DFT results

silanol-terminated SiO2 (α-cristobalite, (101) face) with 4.9 single ≡Si–OH sites per nm², O atom (in C8H23OSb2Si2; bonded to C and Sb; accepting an H bond from O) of the adsorbed product of the step O-Sb(OEt)2* + Sb(SiMe3)3 → O-Sb(OEt)(Sb(SiMe3)2)* + SiMe3(OEt) (earlier: Sb(OEt)3 binds at O-H and loses OEt as EtOH), adsorbed at an areal density of 0.61/nm²; HSE06 ΔSCF on r2SCAN+rVV10 geometries (remark: its lab check passed, but had no case like this; the product may have lower forms; less sure, as electrons probably drifted into a level that the hole pulls down); O 1s core ionization energy (relative to the vacuum level of the surface with no adsorbate, calibrated using one experimental peak) 537.05 eV; O 1s relative binding energy (substrate line set to zero) -0.90 eV